{"formula": "InGaZnO4 (amorphous)", "case": "O atom (bonded to 2 In and 1 Ga at 1.80 to 2.12 Å), pristine structure from quench run 3", "xc": "LAK on r2SCAN geometries", "remark": "such values missed their lab check; a learned potential made the glass", "quadrupole coupling C_Q of ¹⁷O [MHz]": 5.83}